Formula  Space group  Case  Theory  Remark  Result
reaction Ru(C2H5)(Cp)* → Ru(Cp)* + C2H5* on Ru(10-11)  -  -  rev-vdW-DF2  this method puts whole depositions too far uphill  ΔE$_{rxn}$ (species adsorbed separately) -0.45 eV
WC  P-6m2, #187  slip by 1/3[2-1-10] on (01-11)  PBEsol on r2SCAN geometries  not checked against measurements  γ$_{us}$ (normal and lateral relaxation) 2852 mJ/m²
bare Co(0001) surface  -  ordered monolayer of the phosphonic acid C11H23O3P (R-PO(OH)2 → RPO3H* + ½ H2, R = undec-10-enyl), molecules packed at 3.17 per nm², 1 to a cell  r2SCAN+rVV10 on rev-vdW-DF2 geometries  not checked against measurements  ΔE$_{rxn}$ per molecule (vs uncoated surface + gas, negative if favourable) -2.61 eV; substrate workfunction (WF) before SAM deposition 5.11 eV
reaction (CH3)3CNH2(g) → 5/4 C(s) + 1/2 N2(g) + 11/4 CH4(g)  -  -  r2SCAN+rVV10//rev-vdW-DF2  not checked against measurements  reaction energy (electronic) -0.49 eV; ΔG at 200 °C with each gas at 1 bar -2.15 eV; ΔG at 300 °C with each gas at 1 bar -2.44 eV; ΔG at 400 °C with each gas at 1 bar -2.73 eV
gaseous ZnMe(GeH3)  -  name: (germyl)(methyl)zinc  binary-encounter-Bethe (BEB) theory on Hartree-Fock orbitals with an ωB97M-V threshold  not checked against measurements  maximum total electron-impact ionization cross section 10.7 Å²; E(σ$_{max}$) for electron-impact ionization 66 eV
MoO$_{2}$Br$_{2}$ adsorbed on Mo(110) with a precoverage of 7.1 CH$_{3}$ nm⁻²  -  slab cell with a surface area of 1.12 nm²  rev-vdW-DF2  this method missed its lab check on clean surfaces; it may split as it lands  weakening of adsorption relative to the clean surface (positive if weaker) 2.36 eV
InAs (F-43m) with S on 3.7% of the As sites (6.6×10²⁰ cm⁻³)  -  periodic array of neutral dopants, at the undoped r2SCAN+rVV10 lattice, site symmetry -43m  r2SCAN meta-GGA  not checked against measurements  average S nearest-neighbor distance 2.658 angstrom; off-centre displacement of sulfur 0.00 angstrom; mean nearest-neighbour distance at the substitution site in the pristine host 2.634 angstrom
Rh  Fm-3m, #225  free-standing 0.94 nm thick (110) film, 7-atomic-layer-thick film  RPBE on rescaled r2SCAN geometries  this method missed its lab check on elements' work functions  electron work function 4.58 eV
4H-SiC  P63mc  N on C's site next to interstitial H, 4H polytype, charge 0, Cs symmetry  PBEsol at r2SCAN's lattice  -  mean H–Si distance (defect H to 2 Si neighbours) 1.692 angstrom; mean N–Si distance (defect N to 2 Si neighbours) 1.851 angstrom
gaseous Rh(SiH3)(CO)3  -  name: tricarbonyl(silyl)rhodium  ωB97X-D3(BJ)  -  net atomic charge of rhodium in the Hirshfeld scheme 0.11 e; Hirshfeld charge of the silyl group -0.12 e; minimum Hirshfeld charge on a single CO ligand 0.00 e; highest sum of the C and O Hirshfeld charges within one carbonyl ligand 0.01 e
RuCp2 adsorbed on Si(100)-(2×1), with one F on each dimer atom  -  coverage 0.85 × 10¹⁴ cm⁻², molecular state  RPBE-D3//r2SCAN+rVV10  not checked against measurements; the gap nearly closes, so it's sensitive to the cell and method  adsorption energy, defined as E(adsorbate/surface) − E(surface) − E(free adsorbate) -0.32 eV
polar orthorhombic (Pca21) HfO2 with Al on 12.5% of the cation sites and Ta on 12.5% of the cation sites  -  stress-free, one quasi-random Hf24Al4Ta4O64 cell  DFT-LDA  not checked against measurements  unit-cell parameter a 5.180 angstrom; unit-cell dimension along the b axis 4.904 angstrom; c-axis lattice constant 4.953 angstrom
electron-induced dipolar dissociation of gaseous CF$_{2}$BrI into I⁻ and CF$_{2}$Br⁺  -  -  CCSD(T)//ωB97X-D3(BJ)  not checked against measurements  0 K thermochemical limit for the reaction 7.46 eV
H_i in low-density a-InGaZnO$_{4}$ (ρ = 4.75 g/cm³)  -  structure 2, 168 atoms per cell  r2SCAN + transition-state theory  a learned potential made the glass; the activation energy is too high, to judge by measurements  log10(D [cm²/s]) (q = +1, T = 100 °C) -21.9; log10(D [cm²/s]) (q = +1, T = 200 °C) -17.6; log10(D [cm²/s]) (q = +1, T = 300 °C) -14.7; log10(D [cm²/s]) (q = +1, T = 400 °C) -12.7
germanium (100)-(2×1) surface, dimer dangling bonds each saturated by one H  -  reaction Ge-H* + WF6 → Ge-WF5* + HF (ligand exchange on a hydrogen-ended surface), in-plane supercell area 1.28 nm²  rev-vdW-DF2//r2SCAN+rVV10  not checked against measurements  adsorption energy of the reactant before it reacts (negative values mean binding) -0.30 eV; reaction energy after desorption of the gaseous product, relative to the separated reactants 0.82 eV; reaction energy to the adsorbed product state, referenced to the separated reactants, before desorption 0.68 eV; ΔE$_{des}$ of the gaseous product 0.14 eV
amorphous phase of AlN  -  reaction Al-N + NH3 → Al-NH2 + H-N of one molecule with one Al-N bond, one typical site with d(Al–N) = 1.84 Å, CN(attacked Al) = 4 N, CN(leaving N) = 4 Al, ∠Al–N–Al = 85°, 126° and 129° to this bond  transition-state theory on r2SCAN+rVV10  not checked against measurements; a learned potential made the glass; other bonds change too; the search is unsure in glasses with a metal; the attacked bond doesn't fully break; includes a lasting rearrangement of the glass; no tunnelling or back reaction  log10 per-bond rate (s⁻¹, equilibrated with 1 bar of gas, 400 °C) -17.9; log10 per-bond rate (s⁻¹, equilibrated with 1 bar of gas, 900 °C) -8.3
Ca atom inserted into amorphous InGaZnO$_{4}$  -  charge state +2, averaged over cells  r2SCAN meta-GGA  a learned potential made the glass  Ca Bader charge, transition-state configuration of migration 1.53 e; M$_{tot}$ (migration transition state) 0 μB; minimum Ca–neighbour separation at the saddle point of the migration path 2.12 angstrom; strain energy of the glass at the transition state of migration 3.62 eV
3C-SiC (F-43m) with Ga on 3.7% of the Si sites (1.8×10²¹ cm⁻³)  -  periodic array of neutral dopants, at the undoped r2SCAN lattice, no spin-orbit coupling  r2SCAN meta-GGA  not checked against measurements  doping-induced shift of the lowest sublevel of the split valence band edge -0.403 eV; SW of the lowest VBM sublevel 21 %; valence band edge shift due to doping (second split component from the bottom) 0.200 eV; spectral weight in the next-to-lowest level arising from valence band edge splitting 77 %
2H-MoS2  P63/mmc  interstitial H next to interstitial H, 2H polytype, at the measured lattice, charge 0, Ci symmetry, local vibrational mode: the 3rd highest of 4, mainly a rattling of the whole H2 molecule  r2SCAN meta-GGA  -  harmonic isotopic wavenumber shift for H → D substitution at both H sites of the defect -154.4 1/cm; ratio of harmonic wavenumbers before and after replacing both H atoms in the defect with deuterium 1.317
Cu  Fm-3m  free-standing 0.62 nm thick (111) film, 3 atomic layers, with 9 O atoms/nm² adsorbed in an ordered layer on the top face, 300 K, current along [10-1]  r2SCAN meta-GGA  not checked against measurements; magnetic here, unlike the bulk, perhaps spuriously; functionals differ widely on its moments  ballistic conductance per unit width G/W 5.34 G₀/nm; area-normalized ballistic conductance 0.669 ×10¹⁵ S/m²; bulk-normalized ballistic conductance per area 0.569; conductivity relative to bulk at the same constant relaxation time 0.336; G↑/(G↑ + G↓) in the ballistic limit (↑ = majority spin) 54 %; ballistic conductance normalized to the clean-film value in the same crystallographic direction 0.513
gas-phase reaction WOCl3 → WCl3 + O  -  -  RPBE//PBE0-D3(BJ)  not checked against measurements  enthalpy of reaction at 298 K 681.9 kJ/mol
the aqueous cleavage of the Si-C bond of SiF3-CH3 (a cluster model of a low-k organosilicate) by F⁻  -  1 further explicit water, etchant at 1 mol/L, associative path  ωB97M-V/SMD//B3LYP-D4  this method missed its lab check; with so few waters the separated reactants lie too high, so the etchant seems too reactive  gas-phase ΔE$_{el}$ part of the activation Gibbs energy at 25 °C 150.2 kJ/mol; continuum solvation contribution to ΔG‡ at 25 °C -24.8 kJ/mol; zero-point correction to the Gibbs free energy barrier at 25 °C -5.5 kJ/mol; thermal enthalpy part of the Gibbs energy barrier at 25 °C -6.9 kJ/mol; entropic barrier −TΔS‡ at 25 °C 17.6 kJ/mol
(100) surface of Si$_{0.5}$Ge$_{0.5}$ in the 2×1 reconstruction with one Cl at each end of every dimer  -  etch step (*Ge)SiCl3 + *Ge-Cl → *Ge-*Ge + SiCl4(g), where the two that stay were already bonded before the step (SiCl4 leaving, with a neighbour's Cl; once the site has reacted with 2 HCl), Si site, reactant r(Si-Cl) = 2.03, 2.03, 2.04 Å and r(Si-Ge) = 2.43 Å, rupture of the 2.43 Å bond, A$_{cell}$ = 1.22 nm²  rev-vdW-DF2//r2SCAN+rVV10  not checked against measurements; includes the strain of a crowded layer; may include the relief of strain in an etched pit; one random arrangement of the alloy  reaction energy (to the adsorbed products, before desorption) 0.10 eV
gas-phase reaction ReMe(CO)5 → Re(CO)5 + Me  -  -  a collision-limit estimate on CCSD(T)//PBE0-D3(BJ)  not checked against measurements  upper-bound log10 k(p→∞) at 200 °C, with k in s⁻¹ -8.3; upper-bound log10 k(p→∞) at 300 °C, with k in s⁻¹ -3.6; upper-bound log10 k(p→∞) at 400 °C, with k in s⁻¹ -0.3